Calculated properties

first transition state in the aqueous cleavage of the Si-Sb bond of Si(OH)3-SbH2 (a cluster model of antimony-doped silicon) by F⁻, 3 further explicit waters, etchant at 1 mol/L, associative path; at this point: Si-F forms | B3LYP-D4/C-PCM | Si–Sb distance to the leaving group 2.596 Å | imaginary-mode frequency ν_i (magnitude) 133 cm⁻¹ | length of the partially formed Si-F bond 2.185 Å | forming bond–leaving group bond angle 79 °